* clean (-111) surface of monoclinic HfO2, one impact of a neutral 25 eV N atom, incident along the normal, on a line that passes 0.80 Å from O 1.2 Å below the top and 1.59 Å from Hf 1.2 Å below the top, slab at 0 K, at the moment of the greatest force on the projectile: PBEsol on r²SCAN geometries (remark: not checked against measurements; one trajectory, not a mean) potential energy relative to the slab at rest and the projectile at infinity 8.04 eV
* initially bare TiN(100), after 11.2 exchanges per nm² of N for 2 O, one impact of a neutral 25 eV Ar atom, incident along the normal, aimed at a point 0.1 Å from the highest Ti atom, on a line that passes 0.10 Å from Ti at the top and 1.69 Å from O 0.4 Å above the top, slab at 0 K, at the moment of the greatest force on the projectile: r²SCAN+rVV10 on r²SCAN geometries (remark: not checked against measurements; one trajectory, not a mean) potential energy relative to the slab at rest and the projectile at infinity 15.65 eV
* (0001)-oriented beta-Si3N4 with 6.0 NH2 plus 6.0 NH per nm² of surface, one impact of a neutral 25 eV Ar atom, incident along the normal, aimed at a point 0.1 Å from the highest Si atom, on a line that passes 0.52 Å from H 0.9 Å above the top and 0.98 Å from N at the top, slab at 0 K, at the moment of the greatest force on the projectile: PBEsol on r²SCAN geometries (remark: not checked against measurements; one trajectory, not a mean) potential energy relative to the slab at rest and the projectile at infinity 14.01 eV
* H-passivated 2×1 Si(100) surface with each dimer atom capped by a single H, one impact of a neutral 25 eV H atom, incident along the normal, on a line that passes 1.92 Å from Si 1.2 Å below the top and 0.14 Å from Si 2.5 Å below the top, slab at 0 K, at the moment of the greatest force on the projectile: r²SCAN+rVV10 on r²SCAN geometries (remark: not checked against measurements; the pseudopotentials make the closest collision's repulsion too low; one trajectory, not a mean) potential energy relative to the slab at rest and the projectile at infinity 22.70 eV